Simulation summary

[r2SCAN+U] NiTeO4 (space group P21/c): minimum coincidence cell area A_min on sapphire(0001) for strain up to 2% = 169 Å², film strain on (0001) sapphire in the best-matching simple epitaxial relationship = 10.9 %
[r2SCAN+rVV10] orthorhombic ZrSi(001) with a hexagonal Ti₅Si₃(101̄0) overlayer: work of interfacial separation = 3.28 J/m2, minimum interfacial distance = 2.44 angstrom, contact potential across the interface = 0.187 eV
[r2SCAN+rVV10] Pnnm NiSb2(101) on Pa-3 PdSb2(110), fit 3: work of interfacial separation = 1.35 J/m2, minimum interfacial distance = 2.59 angstrom, contact potential across the interface = 0.207 eV
[r2SCAN+rVV10 with HSE06 band edges] film of hexagonal MoC(101̄0) on tetragonal BaTiO₃(100) (remark: this method failed a lab check: a barrier's change between two metals on one substrate): ΦBn = 1.28 eV, ΦBp = 2.01 eV
[r2SCAN+rVV10 with HSE06 band edges] cubic AlP(100)/tetragonal BaO₂(001) heterostructure: valence band offset Ev(film) − Ev(substrate) = 0.467 eV, conduction band offset Ec(film) − Ec(substrate) = -1.12 eV
[r2SCAN+rVV10 with HSE06 band edges] cubic CdTe(110)/cubic ScAuSn(110) heterostructure: valence band offset Ev(film) − Ev(substrate) = -1.47 eV, conduction band offset Ec(film) − Ec(substrate) = -0.332 eV
[r2SCAN+rVV10] GaSe(0001) (P6₃/mmc) with a B2 VTc(111) overlayer: minimum interfacial distance = 2.47 angstrom, interface dipole potential step ΔV = -0.192 eV
[r2SCAN+rVV10] R-3m MgB9N(0001) on P63/mmc WSe2(0001): work of interfacial separation = 0.462 J/m2, minimum interfacial distance = 2.44 angstrom, interface dipole potential step ΔV = 0.0927 eV